First-principles data

A 2D form of GeSb2S2Te2 was studied in DFT (LDA) (remark: doubtful), where its ionization potential equals 5.14 eV.
The Hg_Al defect (site 4 of 5) in trigonal ordered W0.5Mo0.5Al5 (space group #149) (1/30 substitution) was studied in SevenNet-0 (machine-learned potential), where its substitution energy equals 1.08 eV.
Experiment gives TiSi2 (Fddd) a work function of 4 eV. Within DFT-PBE, C49 TiSi2(001) surface (space group #63) (7.1 Å thick film) is found to have a work function of 4.25 eV.
Within PET-OMAD-S (machine-learned potential), Si2GeP4 (space group P21/m) is found to have a volume of 21.7 Å³ per atom.
Within DFT (LDA), monoclinic ordered Ge0.4Si0.6(001) surface (space group #12) (H-capped slab of thickness 5.4 Å) is found to have a calculated band gap of 1.96 eV.
Within DFT-PBEsol, cubic HgBa(110) surface (space group #221) (11.6 Å thick film) is found to have a surface energy of 0.49 J/m².
4H-SiC(10-10) surface (H-capped slab of thickness 10.7 Å) was studied in HSE06@PBE, where its ionization potential equals 5.59 eV.
The Bi_Sn defect in rhombohedral Sn3TiS8 (space group #166) (1/6 substitution) was studied in DFT-HSE06 (remark: doubtful), where its calculated widest gap near the Fermi level equals 0.640 eV, its net spin moment of the cell equals 0.000 μB and its largest spin moment on one atom equals 0.000 μB.
Within DFT (LDA), monoclinic ordered Ga0.2Al0.8N(100) surface (space group #12) (16.8 Å thick film) (remark: doubtful: it includes the strain energy of another functional's geometry) is found to have a surface energy of 4.33 J/m².
tetragonal Sn2TiZrBa4O12 (space group #139) was studied in DFT-r2SCAN, where its volume equals 14.0 Å³ per atom.
The V_Ge[0] defect in rhombohedral Zr3Ge3N8 (space group #146) (28-atom cell, chemical potentials of the pure elements) was studied in DFT-PBE (remark: doubtful: it includes the strain energy of another functional's geometry), where its formation energy equals 4.77 eV.
The Cu_Pt defect in monoclinic PdPtGeSi (space group #11) (doped with 12.5% copper) was studied in r2SCAN+D3(BJ)-ATM, where its density of states within about 0.4 eV of the Fermi level equals 0.279 states/eV per atom.
Within PET-OMat-S (machine-learned potential), monoclinic Au2P3TeI2 (space group #6) is found to have a volume of 27.1 Å³ per atom.
Se substituting for N in Ti2CN (space group R-3m) (14.3% Se) was studied in DFT-r2SCAN, where its lattice constant a equals 3.077 Å, its lattice constant c equals 15.14 Å, its mean distance from the doped site to its 6 nearest neighbours equals 2.392 Å and its change in volume per atom equals 5.611 %.
Within DFT-PBEsol, the Sb_Hg defect in tetragonal HgK2O2 (space group #139) (1/5 substitution) is found to have a lattice constant a of 3.936 Å, a lattice constant c of 13.75 Å, a mean distance from the doped site to its 2 nearest neighbours of 1.941 Å and a change in volume per atom of 0.841 %.
Within PBE0@PBE, a 2D form of trigonal SnSSe (space group #164) (2-layer) is found to have an electron affinity of 4.62 eV.
Within MACE-MPA-0 (machine-learned potential), hexagonal Sn2CoFe (space group #191) is found to have a volume of 17.4 Å³ per atom.
B2 CuPd(110) surface (space group #221) (10.5 Å thick film) was studied in DFT-r2SCAN (remark: doubtful), where its density of states within about 0.2 eV of the Fermi level equals 0.622 states/eV per atom.
The V_Mo[0] defect in trigonal MoWTaN3 (space group #156) (24 atoms per supercell) was studied in DFT-PBE, where its density of states within about 0.4 eV of the Fermi level equals 0.278 states/eV per atom.
monoclinic NbTiSi4 (space group #11) was studied in DFT-r2SCAN, where its mean distance from Nb to its 10 nearest neighbours equals 2.700 Å.
The Nb_Hf defect in orthorhombic HfO2 (space group #29) (doped with 25% niobium) was studied in DFT-PBEsol, where its lattice constant a equals 5.186 Å, its lattice constant b equals 4.981 Å, its lattice constant c equals 5.010 Å, its mean distance from the doped site to its 7 nearest neighbours equals 2.110 Å and its change in volume per atom equals -0.927 %.
Within HSE06@PBE, orthorhombic ordered Ge0.25Si0.75O2 (space group #65) is found to have a calculated widest gap near the Fermi level of 5.935 eV and a calculated gap between filled and empty levels of 5.935 eV.
Within DFT-PBEsol, the Cu_Ca defect (6-fold site) in trigonal Ca2AsCl (space group #156) (at a (0001) biaxial strain of +1.5% (ordered structure's axes), site fraction 1/18) is found to have a lattice constant a of 4.377 Å, a lattice constant c of 7.207 Å, a mean distance from the doped site to its 6 nearest neighbours of 2.736 Å and a change in volume per atom of 0.712 %.
Within DFT-PBE, Ca substituting for Mg in dolomite-type MgCdC2O6 (space group R-3) (1 in 4) is found to have a substitution energy of -0.87 eV.